Q: What does DFT-r2SCAN give for the (001) face of Sr3Sn2O7 [I4/mmm, no. 139] (terminated by O over Sr)?
A: The outer atoms move out from slab middle (O) is -0.01 Å.

Q: What does DFT-r2SCAN give for the (110) surface of BaBi2F8 [C2/m] (ending in F over BiF)?
A: The surface energy is 0.50 J/m2.

Task: estimate the r2SCAN+rVV10 result for the (001) face of Cu2CrS4 [P-42m, no. 111] (terminated by 2 S over Cu2Cr).
Answer: cleavage energy 21.6 meV/Å² and tensile surface stress averaged over directions 0.0 N/m

Q: What does DFT-HSE06 give for the (210) face of Ba2MnUO6 [Fm-3m, no. 225] (terminated by O (out of Ba2O2) over MnUO3 (out of MnUO4) and Ba2O2, from the bulk band edges)?
A: The electron affinity is 2.16 eV.

Q: What does DFT-HSE06 give for the complex formed by germanium replacing lanthanum and an interstitial hydrogen atom (Ge_La–H_i) in hexagonal La2O3 (remark: the host may rearrange around Ge_La–H_i(0))?
A: The binding energy (positive if they attract) (Ge_La(+1) + H_i(-1) → Ge_La–H_i(0)) is 0.96 eV.

Q: What does r2SCAN+rVV10 with HSE06 band edges give for Te vacancy in SrCa2Te3 [Immm] (site 4j at 0.5 0 0.17) (remark: further charges may be stable)?
A: The emission width at 300 K (electron capture at charge +2) is 0.36 eV.

Task: estimate the DFT-r2SCAN result for a pair of Ir_Sn and Sn_Ir antisite defects in NiAs-type IrSn (charge: 0).
Answer: energy to exchange two nearby atoms 3.07 eV

Task: estimate the r2SCAN+U result for the (010) face of monoclinic Ba2CoSi2O7 (terminated by 2 Ba over 2 O).
Answer: filled surface states above valence top 0.14 eV and tensile surface stress averaged over directions 0.0 N/m

Task: estimate the DFT-r2SCAN result for the (011) face of ordered Mg0.25Zn0.75S [Pm, no. 6] (terminated by MgZnS2 over Zn2S2, from the bulk band edges).
Answer: electron affinity 3.18 eV

Task: estimate the DFT-r2SCAN result for the (100) face of half-Heusler HfRhSb [F-43m, no. 216] (terminated by a half layer of Rh over HfSb).
Answer: work function 3.62 eV

Q: What does r2SCAN+rVV10 with HSE06 band edges give for chlorine replacing oxygen (Cl_O) in Te2SO7 [Pmn2_1, no. 31] (at (0.24, 0.91, 0.87) on the 4b Wyckoff position)?
A: The emission width at 300 K (hole capture at charge 0) is 0.75 eV.

Task: estimate the DFT-HSE06 result for the complex formed by carbon replacing gallium and lithium replacing gallium (C_Ga–Li_Ga) in GaN.
Answer: binding energy (positive if they attract) (C_Ga(+1) + Li_Ga(0) → C_Ga–Li_Ga(+1)) 1.51 eV, binding energy (positive if they attract) (C_Ga(+1) + Li_Ga(-1) → C_Ga–Li_Ga(0)) 1.70 eV and binding energy (positive if they attract) (C_Ga(+1) + Li_Ga(-2) → C_Ga–Li_Ga(-1)) 1.49 eV

Q: What does DFT-r2SCAN give for the complex formed by magnesium replacing gallium and a gallium vacancy (Mg_Ga–V_Ga) in GaP (remark: Mg_Ga–v_Ga can rearrange into a lower defect)?
A: The lowest energy found relative to the nearest pair (charge -4, 5.45 Å apart) is -0.27 eV.

Q: What does r2SCAN with HSE06 band edges give for iodine replacing selenium (I_Se) in cubic RuSe2 (under the most favorable growth conditions for the defect)?
A: The formation energy with Fermi level in mid gap is 1.45 eV.

Q: What does r2SCAN+rVV10 give for the (11-2) face of (H3O)2ZrF6 [C2/c, no. 15] (terminated by F over H)?
A: The tensile surface stress averaged over directions is 0.3 N/m.

Task: estimate the r2SCAN+rVV10 result for the (113) face of In2SnBi2 [C2/m, no. 12] (terminated by SnBi over In).
Answer: surface energy 0.46 J/m2

Q: What does DFT-HSE06 give for the complex formed by platinum on a lattice site and an interstitial lithium atom (Pt_Si–Li_i) in Si?
A: The binding energy (positive if they attract) (Pt_Si(0) + Li_i(+1) → Pt_Si–Li_i(+1)) is 0.35 eV, the binding energy (positive if they attract) (Pt_Si(-1) + Li_i(+1) → Pt_Si–Li_i(0)) is 0.72 eV and the binding energy (positive if they attract) (Pt_Si(-1) + Li_i(+1) + e⁻ → Pt_Si–Li_i(-1)) is 0.99 eV.

Task: estimate the DFT-r2SCAN result for the (100) surface of Sm5Ir2 [C2/c] (ending in Sm over Ir).
Answer: outer atoms move out from slab middle (Sm) -0.17 Å

Task: estimate the r2SCAN+rVV10 result for C3H4KN7O [P2_1, no. 4].
Answer: calculated band gap 4.34 eV

Task: estimate the r2SCAN+rVV10 result for the (010) face of C8H8BF2LiN2O4 [P2_1/m, no. 11] (terminated by N (out of ON) over C, 2 H, C, C, 2 H, 2 H, C, C, 2 H, C, ON, O, C, LiBF2, C, O, ON, C, 2 H, C, C, 2 H, 2 H, C, C, 2 H, C, ON and O, from the bulk band edges).
Answer: electron affinity 3.54 eV

Q: What does r2SCAN+rVV10 with HSE06 band edges give for Co on Sn's site in Ca5Sn2As6 [Pbam] (in the growth that favours it most)?
A: The formation energy with Fermi level at valence band top (charge +2) is 1.28 eV, the formation energy with Fermi level at valence band top (charge +1) is 1.02 eV, the formation energy with Fermi level at valence band top (charge 0) is 0.87 eV, the formation energy with Fermi level at valence band top (charge -1) is 1.07 eV, the formation energy with Fermi level at valence band top (charge -2) is 1.51 eV and the formation energy with Fermi level at valence band top (charge -3) is 2.74 eV.

Task: estimate the PBE0 result for the complex formed by fluorine replacing oxygen and nitrogen replacing oxygen (F_O–N_O) in tetragonal GeO2 (remark: F_O–N_O(+4) may not be converged).
Answer: metastable transition level above valence band (+5/+4) 0.41 eV

Task: estimate the DFT-HSE06 result for a gallium vacancy (V_Ga) in CdGaSbS [R3m, no. 160] (remark: further charges may be stable).
Answer: transition level above valence band (0/-1) 0.03 eV, transition level below conduction band (0/-1) 0.88 eV, transition level above valence band (-1/-2) 0.72 eV and transition level below conduction band (-1/-2) 0.19 eV

Q: What does r2SCAN+rVV10 with HSE06 band edges give for a promethium vacancy (V_Pm) in Cs3Pr2PmS6 [C2/m, no. 12] (under the most favorable growth conditions for the defect) (remark: further charges may be stable)?
A: The formation energy with Fermi level at valence band top (charge +3) is 1.12 eV, the formation energy with Fermi level at valence band top (charge +2) is 1.85 eV, the formation energy with Fermi level at valence band top (charge +1) is 2.36 eV, the formation energy with Fermi level at valence band top (charge 0) is 3.91 eV, the formation energy with Fermi level at valence band top (charge -1) is 4.96 eV and the formation energy with Fermi level at valence band top (charge -2) is 6.21 eV.